DD-PBE0 on HSE06 geometries predicts that the Ge–Li complex (Ge_{Al}–Li_{Al}) in AlN (spin-1/2 center with charge 0, near-Cs symmetry) has a total net spin on aluminum atoms of 0.00 electrons, a total net spin on germanium atoms of 0.00 electrons, a total net spin on lithium atoms of 0.02 electrons and a total net spin on nitrogen atoms of 0.97 electrons.